Task: estimate the r²SCAN result for the (100) surface of Co4Zn9 (I-43m).
Answer: γ_surf 1.6 J m⁻²

Q: What does r²SCAN give for the (111) surface of barium bismuth tin oxide BaBi4Sn4O15 (Cmc21) (remark: may be polar)?
A: The γ_surf is 1.0 J m⁻².